an interstitial Sn atom in amorphous hydrogenated silicon nitride, a-SiN:H, containing 20 at.% H (EF = Eg/2 above the VBM) was studied in DD-PBE0 on r2SCAN geometries (remark: not checked against measurements; the glass is a bond-switching model; no lower charge was tried; the guest binds to a flaw of the glass in some cells), where its energetically favored charge state equals 0.00 e.

one excess K atom in organosilicate low-k dielectric (SiCOH) with 1/4 of bridges as CH2 (EF = Eg/2 above the VBM) was studied in r2SCAN meta-GGA (remark: not checked against measurements; the glass is a bond-switching model), where its energetically favored charge state equals 1 e.

Interstitial Co at the Frank partial of interstitial type in Si (space group Fd-3m) (Burgers vector 1/3⟨111⟩, line along ⟨110⟩, fault plane (111), core structure: 5/7 ring, with every atom fourfold, one defect per 15.4 Å of line) was studied in HSE06 on r2SCAN geometries (remark: not checked against measurements), where its equilibrium charge state q at the dislocation core for EF = E_VBM + Eg/2 equals 0.00 e, its lowest-formation-energy charge state in the bulk crystal, EF at midgap equals 1 e, its ε(+1/0) − E_VBM,bulk at the core equals 0.49 eV and its +1/0 charge-state transition energy in the bulk crystal, away from the dislocation, referenced to the bulk valence band edge equals 1.13 eV.

Within r2SCAN+rVV10 on r2SCAN geometries, an extra Na atom in amorphous SiO2 of low density (Fermi level at mid-gap) (remark: not checked against measurements; the glass is a bond-switching model) is found to have an energetically favored charge state of 1 e.

interstitial K in amorphous ZrSiO4 (EF = Eg/2 above the VBM) was studied in PBEsol on r2SCAN geometries (remark: not checked against measurements; a learned potential made the glass), where its energetically favored charge state equals 1 e.

an extra In atom in hydrogenated amorphous carbon (a-C:H) with 36% H (Fermi level at mid-gap) was studied in r2SCAN meta-GGA (remark: not checked against measurements; the glass is a bond-switching model; the cell was lower at charge 0, which isn't counted), where its energetically favored charge state equals 1 e.

Within r2SCAN meta-GGA, interstitial Bi in amorphous Si3N4 (EF = Eg/2 above the VBM) (remark: not checked against measurements; a learned potential made the glass; the guest binds to a flaw of the glass in some cells) is found to have an energetically favored charge state of 1 e.

Within r2SCAN meta-GGA, an extra V atom in amorphous SiO2 (Fermi level at mid-gap) (remark: not checked against measurements; a learned potential made the glass) is found to have an energetically favored charge state of 1 e.

interstitial K in amorphous TiO2 (EF = Eg/2 above the VBM) was studied in r2SCAN meta-GGA (remark: not checked against measurements; a learned potential made the glass), where its energetically favored charge state equals 1 e.

Within DD-PBE0 on r2SCAN geometries, amorphous SiBCN with 8% H and one added Ru atom (EF = Eg/2 above the VBM) (remark: not checked against measurements; the glass is a bond-switching model; the guest binds to a flaw of the glass in some cells) is found to have an energetically favored charge state of 0.00 e.

A Ge vacancy in the core of the 90° partial dislocation of Shockley type in Ge (space group Fd-3m, cubic) (Burgers vector 1/6⟨112⟩, line along ⟨110⟩, glide plane (111), core structure: glide set, with the double-period reconstruction, one defect per 16.1 Å of line) was studied in HSE06 on r2SCAN geometries (remark: not checked against measurements; an electronic state is unsure), where its equilibrium charge state q at the dislocation core for EF = E_VBM + Eg/2 equals -1 e, its lowest-formation-energy charge state in the bulk crystal, EF at midgap equals -2 e, its ε(0/-1) − E_VBM,bulk at the core equals 0.32 eV, its ε(-1/-2) − E_VBM,bulk at the core equals 0.47 eV, its 0/-1 charge-state transition energy in the bulk crystal, away from the dislocation, referenced to the bulk valence band edge equals 0.23 eV and its -1/-2 charge-state transition energy in the bulk crystal, away from the dislocation, referenced to the bulk valence band edge equals 0.34 eV.

Within r2SCAN+rVV10 on r2SCAN geometries, an isolated La atom dissolved in a-SiOₓ of composition x = 1.5 (EF = Eg/2 above the VBM) (remark: not checked against measurements; the glass is a bond-switching model) is found to have an energetically favored charge state of 1 e.

a single Li interstitial in amorphous SiO2 containing one OH group for every six Si atoms (EF = Eg/2 above the VBM) was studied in HSE06 on r2SCAN geometries (remark: not checked against measurements; the glass is a bond-switching model), where its energetically favored charge state equals 1 e.

an interstitial In atom in amorphous hydrogenated silicon nitride, a-SiN:H, containing 20 at.% H (EF = Eg/2 above the VBM) was studied in HSE06 on r2SCAN geometries (remark: not checked against measurements; the glass is a bond-switching model; the guest binds to a flaw of the glass in some cells), where its energetically favored charge state equals 1 e.

interstitial Ru in amorphous Nb2O5 (EF = Eg/2 above the VBM) was studied in PBEsol on r2SCAN geometries (remark: not checked against measurements; a learned potential made the glass), where its energetically favored charge state equals 3 e.

Within HSE06 on r2SCAN geometries, Se_N at a perfect a-type screw dislocation in the basal plane in GaN (space group P6_3mc, hexagonal) (Burgers vector 1/3⟨11-20⟩, line along ⟨11-20⟩, core structure: shuffle set, in the middle of a six-membered ring, one defect per 12.7 Å of line) (remark: not checked against measurements) is found to have an equilibrium charge state q at the dislocation core for EF = E_VBM + Eg/2 of 1 e and a lowest-formation-energy charge state in the bulk crystal, EF at midgap of 1 e.

Within r2SCAN+rVV10 on r2SCAN geometries, one excess Ca atom in organosilicate low-k dielectric (SiCOH) with 1/4 of bridges as CH2 (EF = Eg/2 above the VBM) (remark: not checked against measurements; the glass is a bond-switching model) is found to have an energetically favored charge state of 2 e.

interstitial Li in amorphous ZnSnO3 (EF = Eg/2 above the VBM) was studied in r2SCAN meta-GGA (remark: not checked against measurements; a learned potential made the glass), where its energetically favored charge state equals 1 e.

Within DD-PBE0 on r2SCAN geometries, an extra Sc atom in amorphous Al2O3 (Fermi level at mid-gap) (remark: not checked against measurements; a learned potential made the glass) is found to have an energetically favored charge state of 3 e.

Within HSE06 on r2SCAN geometries, interstitial Mg in amorphous InGaZnO4 (EF = Eg/2 above the VBM) (remark: not checked against measurements; a learned potential made the glass) is found to have an energetically favored charge state of 2 e.

Within PBEsol on r2SCAN geometries, an additional La atom dissolved in a-SiC:H (42% H) (EF = Eg/2 above the VBM) (remark: not checked against measurements; the glass is a bond-switching model) is found to have an energetically favored charge state of 1 e.

Cr substituting for Ga at the As core of a 30° Shockley partial in GaAs (space group F-43m, cubic) (Burgers vector 1/6⟨112⟩, line along ⟨110⟩, glide plane (111), core structure: glide set, with its core atoms paired along the line, one defect per 16.0 Å of line) was studied in HSE06 on r2SCAN geometries (remark: not checked against measurements), where its equilibrium charge state q at the dislocation core for EF = E_VBM + Eg/2 equals -1 e, its lowest-formation-energy charge state in the bulk crystal, EF at midgap equals -1 e, its +1/0 charge-state transition energy in the bulk crystal, away from the dislocation, referenced to the bulk valence band edge equals 0.09 eV and its 0/-1 charge-state transition energy in the bulk crystal, away from the dislocation, referenced to the bulk valence band edge equals 0.62 eV.

an interstitial molybdenum impurity in amorphous hydrogenated carbon (a-C:H, 36% H) (EF = Eg/2 above the VBM) was studied in HSE06 on r2SCAN geometries (remark: not checked against measurements; the glass is a bond-switching model; no lower charge was tried; an electronic state is unsure), where its energetically favored charge state equals 0.00 e.

Within PBEsol on r2SCAN geometries, interstitial Na in amorphous Al2SiO5 (EF = Eg/2 above the VBM) (remark: not checked against measurements; a learned potential made the glass) is found to have an energetically favored charge state of 1 e.